Computed values

When NaBrF2 in No. 166 ((0001) in-plane biaxial strain of -3.6%) is calculated with r2SCAN (remark: doubtful: two programs disagree under PBEsol), the 193 nm refractive index is 2.729 and the extinction coefficient κ (λ = 193 nm) is 1.413. We ran r2SCAN on Pd5PbP in No. 123 (remark: doubtful: two programs disagree under PBEsol) and found that its 193 nm refractive index is 1.534.